Calculated properties

formula	symmetry	functional	result
Cu₂La₂BaO₆	I4/mmm	r²SCAN+U with the gap of HSE06, with independent particles	Im(ñ) of the film at 193 nm 0.39; real part of the film's complex refractive index at 193 nm 2.37
CrB-type yttrium monosilicide	-	r²SCAN, with independent particles	Im(ñ) of the film at 193 nm 2.41; real part of the film's complex refractive index at 193 nm 1.57; thickness giving an optical density (OD) of 3 at a wavelength of 193 nm 45 nm
In₆ZrLi	P4/mmm	r²SCAN, with independent particles	Im(ñ) of the film at 193 nm 2.13; real part of the film's complex refractive index at 193 nm 0.41
alpha-Rh₂As	-	r²SCAN, with independent particles	Im(ñ) of the film at 193 nm 1.53; real part of the film's complex refractive index at 193 nm 1.21
BiSeCl (bismuth selenochloride)	Pnma	r²SCAN+rVV10 with the gap of HSE06, with independent particles	Im(ñ) of the film at 193 nm 2.32; real part of the film's complex refractive index at 193 nm 1.03
Bi₂Pb₂Ba	R3̄m	r²SCAN, with independent particles	Im(ñ) of the film at 193 nm 1.35; real part of the film's complex refractive index at 193 nm 0.75; thickness giving an optical density (OD) of 3 at a wavelength of 193 nm 85 nm
Fe3Ni12Rh	P4/mmm	r²SCAN, with independent particles	Im(ñ) of the film at 193 nm 1.72; real part of the film's complex refractive index at 193 nm 1.33; thickness giving an optical density (OD) of 3 at a wavelength of 193 nm 64 nm
Cu₃AsTe₄	I4̄2m	r²SCAN, with independent particles	Im(ñ) of the film at 193 nm 2.06; real part of the film's complex refractive index at 193 nm 1.58
Bi₄AlIn₃	P4̄3m	r²SCAN, with independent particles	Im(ñ) of the film at 193 nm 2.08; real part of the film's complex refractive index at 193 nm 0.59
Sr₂RhO₄ (distrontium rhodate)	I4₁/acd	r²SCAN, with independent particles	Im(ñ) of the film at 193 nm 1.08; real part of the film's complex refractive index at 193 nm 1.47; thickness giving an optical density (OD) of 3 at a wavelength of 193 nm 101 nm
DyAgHg	P63/mmc	r²SCAN, with independent particles	Im(ñ) of the film at 193 nm 1.80; real part of the film's complex refractive index at 193 nm 1.01
DyCu6O8Cl	Fm-3m	r²SCAN, with independent particles	Im(ñ) of the film at 193 nm 0.76; real part of the film's complex refractive index at 193 nm 1.87
Cu₂Ca₃O₅	Immm	r²SCAN with the gap of HSE06, with independent particles	Im(ñ) of the film at 193 nm 0.77; real part of the film's complex refractive index at 193 nm 2.15; thickness giving an optical density (OD) of 3 at a wavelength of 193 nm 135 nm
RbHg2In4	I4/mmm	r²SCAN+rVV10, with independent particles	Im(ñ) of the film at 193 nm 1.34; real part of the film's complex refractive index at 193 nm 0.39; thickness giving an optical density (OD) of 3 at a wavelength of 193 nm 90 nm
Co₂Fe₅	R3̄m	r²SCAN, with independent particles	Im(ñ) of the film at 193 nm 1.58; real part of the film's complex refractive index at 193 nm 0.87; thickness giving an optical density (OD) of 3 at a wavelength of 193 nm 72 nm
BiPbZnSb	R3m	r²SCAN+rVV10, with independent particles	Im(ñ) of the film at 193 nm 1.94; real part of the film's complex refractive index at 193 nm 0.78
body-centered tetragonal tin	I4/mmm	r²SCAN, with independent particles	Im(ñ) of the film at 193 nm 1.99; real part of the film's complex refractive index at 193 nm 0.19
fcc lanthanum	-	r²SCAN, with independent particles	Im(ñ) of the film at 193 nm 1.49; real part of the film's complex refractive index at 193 nm 0.38
NiBa₃O₅	I4/mcm	r²SCAN, with independent particles	Im(ñ) of the film at 193 nm 0.45; real part of the film's complex refractive index at 193 nm 2.19; thickness giving an optical density (OD) of 3 at a wavelength of 193 nm 230 nm
Co₅MgSc₁₂	Immm	r²SCAN, with independent particles	Im(ñ) of the film at 193 nm 1.72; real part of the film's complex refractive index at 193 nm 1.15; thickness giving an optical density (OD) of 3 at a wavelength of 193 nm 65 nm
BiAgPd₃	P2₁/m	r²SCAN, with independent particles	Im(ñ) of the film at 193 nm 1.56; real part of the film's complex refractive index at 193 nm 1.42; thickness giving an optical density (OD) of 3 at a wavelength of 193 nm 70 nm
padmaite (PdBiSe)	-	r²SCAN, with independent particles	Im(ñ) of the film at 193 nm 1.54; real part of the film's complex refractive index at 193 nm 1.53; thickness giving an optical density (OD) of 3 at a wavelength of 193 nm 71 nm
LaCO	C2/m	r²SCAN with the gap of HSE06, with independent particles	Im(ñ) of the film at 193 nm 0.98; real part of the film's complex refractive index at 193 nm 2.97
AlZnSbTe	P3m1	r²SCAN with the gap of HSE06, with independent particles	Im(ñ) of the film at 193 nm 2.51; real part of the film's complex refractive index at 193 nm 1.38
InRhPr	P6̄2m	r²SCAN, with independent particles	Im(ñ) of the film at 193 nm 1.90; real part of the film's complex refractive index at 193 nm 1.39; thickness giving an optical density (OD) of 3 at a wavelength of 193 nm 58 nm
SnZn₈Au₆	R3̄	r²SCAN, with independent particles	Im(ñ) of the film at 193 nm 1.43; real part of the film's complex refractive index at 193 nm 0.94; thickness giving an optical density (OD) of 3 at a wavelength of 193 nm 79 nm
Bi₂Sn₃In₂	Pnnm	r²SCAN+rVV10, with independent particles	Im(ñ) of the film at 193 nm 1.95; real part of the film's complex refractive index at 193 nm 0.41; thickness giving an optical density (OD) of 3 at a wavelength of 193 nm 61 nm
cubic strontium molybdate(IV)	Pm3̄m	r²SCAN, with independent particles	Im(ñ) of the film at 193 nm 0.84; real part of the film's complex refractive index at 193 nm 2.05; thickness giving an optical density (OD) of 3 at a wavelength of 193 nm 125 nm
Heusler FeRu₂Si	-	r²SCAN, with independent particles	Im(ñ) of the film at 193 nm 1.69; real part of the film's complex refractive index at 193 nm 1.82
LaCa₄Te₅	I4/mmm	r²SCAN+rVV10, with independent particles	Im(ñ) of the film at 193 nm 1.91; real part of the film's complex refractive index at 193 nm 1.95
LiBC (lithium borocarbide)	P6₃/mmc	r²SCAN with the gap of HSE06, with independent particles	Im(ñ) of the film at 193 nm 0.82; real part of the film's complex refractive index at 193 nm 1.72
InBi₄Te₇	P3̄m1	r²SCAN, with independent particles	Im(ñ) of the film at 193 nm 1.11; real part of the film's complex refractive index at 193 nm 1.29